Simulation summary

the molecular N<sub>2</sub> interstitial defect in amorphous InGaO (In/Ga = 2/1) (at a site beside a void where it rests at charge 0 as an N2 molecule, with N bonded to Ga at 2.32 Å, and N bonded to In at 2.41 Å, Fermi level at the conduction band minimum, against N2 gas) was studied in r²SCAN (remark: a learned potential made the glass; not checked against measurements; without dispersion; one site in one model), where its formation energy (charge 0) equals 2.13 eV.
Interstitial F in In3AlAs4 [P-43m] (an ordered alloy) was studied in HSE06, where its distance from the F atom to its nearest neighbour, Al (charge +1) equals 1.79 Å and its distance from the F atom to its nearest neighbour, Al (charge -1) equals 1.82 Å.
Within ωB97M-V//ωB97X-D3(BJ), the gas-phase dissociative ionization e⁻ + ZnMe(O2CH) → Zn(O2CH)⁺ + CH3 + 2 e⁻ (remark: not checked against measurements) is found to have a thermochemical threshold energy at 0 K of 11.41 eV.
Ti(N(CH3)2)2Cl2 adsorbed on Al-terminated γ-TiAl(110) was studied in rev-vdW-DF2, where its zero-point energy change on adsorption equals 0.09 eV, its net Bader charge on the adsorbate equals -1.71 e, its work function change on adsorption (one adsorbate per 1.37 nm²) equals -0.29 eV and its highest harmonic wavenumber of the adsorbate equals 3027 cm-1.